First-principles data

Within HSE06 on r2SCAN geometries, a Zn atom (neighbours O at 1.87, 1.99, 2.00 and 2.02 Å; H at 1.84 Å; nearest metal Zn at 2.82 Å; 1.84 Å from the defect) at an O vacancy holding two H (charge +1; as two H on metals; the missing O was bonded to 2 In, 1 Ga and 1 Zn; nearest metals Ga at 2.1 Å, In at 2.2 Å, Zn at 2.3 Å, In at 2.5 Å and Zn at 3.2 Å) in amorphous InGaZnO4 (remark: a learned potential made the glass; the structure isn't a minimum in HSE06; this form is never the stable one in HSE06) is found to have a s-orbital spin population in the atom's PAW sphere of -0.013 electrons, a p-orbital spin population in the atom's PAW sphere of -0.004 electrons and a d spin density integrated over the atom's PAW sphere of 0.070 electrons.